crystal	space group	system	method	remark	theoretical electronic band gap [eV]	experiment
orthorhombic Cs2PbBrI3	#71	(001) biaxial strain, ε∥ = +1.6%, ε⊥ = 0	HSE06	-	2.56	-
cubic sodium cadmium iridium hydride NaCdIrH6	#216	with the lattice vectors of NaMgIrH6	HSE06	-	4.56	-
Cs2Ag2SeTe	P4mm	-	LDA	-	0.71	-
cubic Cs2RbAsF6	#225	-	DD-RSH-CAM	-	8.31	-
tetragonal AlB2As3	#119	under 5 GPa	PBEsol	-	0.37	-
tetragonal CdMg4S4Se	#119	-	HSE06	-	3.60	-
tetragonal titanium hafnium oxide TiHfO4	#88	-	r²SCAN+rVV10+SOC	-	3.70	TiHfO4 (orthorhombic, Pbcn): optical gap 3.42 eV (film, annealed, indirect allowed transition, XPS Hf:Ti 0.38:0.62, optical absorption)
tetragonal EuSb2O4I	#123	-	HSE06	doubtful	1.44	-